## CoPtTe<sub>2</sub> (space group P-3m1)
r2SCAN meta-GGA results
density of states within about 0.2 eV of the Fermi energy: 0.708 states/eV per atom
⟨v<sub>F</sub>⟩: 4.259 10⁵ m/s

## Mg2CdZnSe4 (space group R-3m)
DFT (PBEsol) results
polycrystalline shear modulus in the Voigt-Reuss-Hill approximation: 32.38 GPa
polycrystalline Young's modulus (Hill): 84.19 GPa
single-crystal elastic constant C11: 114.4 GPa
single-crystal elastic constant C12: 51.40 GPa
single-crystal elastic constant C13: 44.31 GPa

## NbW<sub>2</sub>S<sub>6</sub>, 2D form, -1.2% uniaxial strain along a shortest lattice vector
DFT-LDA results
density of states within about 0.2 eV of the Fermi energy: 0.383 states/eV per atom
strain energy: 2.071 meV per atom
uniaxial stress (tension positive): -1.676 N/m

## NiSi2 (space group Fm-3m), +1% biaxial strain in the (001) plane
PW91 results
density of states within about 0.2 eV of the Fermi energy: 0.296 states/eV per atom
⟨v<sub>F</sub>⟩: 6.736 10⁵ m/s

## CaMnPb<sub>2</sub> (space group I-4m2), -1% biaxial strain in the (001) plane
SevenNet-l3i5 (machine-learned potential) results
strain energy: 0.894 meV per atom
average in-plane stress (σ<sub>xx</sub> + σ<sub>yy</sub>)/2 (tensile > 0): -0.533 GPa

## NiFe (space group C2/m), -0.75% biaxial strain in the (001) plane
DFT-LDA results
magnetization M: 1.62 Bohr magnetons per atom
expt.: unstrained Fe0.5Ni0.5 (alloy, Fm-3m): saturation moment per atom = 1.56 μB (single crystal, 300 K, disordered, volume magnetization)

## ε1-Cu3Ge (space group Pmmn), +2.4% shear strain between [001] and [100]
DFT (PBEsol) results
density of states within about 0.2 eV of the Fermi energy: 0.274 states/eV per atom
strain energy: 1.249 meV per atom
shear stress: 1.304 GPa

## Mn<sub>2</sub>GeMoO<sub>7</sub> (space group Cm), -3% biaxial strain in the (001) plane, other dimensions held
DFT (PBEsol) results
average nearest-neighbor distance: 1.806 angstrom
shortest Ge–X distance (X in the first shell): 1.739 angstrom
longest Ge bond length in the first coordination shell: 1.770 angstrom